DFT results

* (11-20)-oriented MgLa2SnO6 surface in R-3, 11.4 Å thick film: DFT-PBEsol ionization potential 6.03 eV
* (010)-oriented MgCd2SSe2 surface in Cmc21, 10.9 Å thick film: SCAN ionization potential 6.19 eV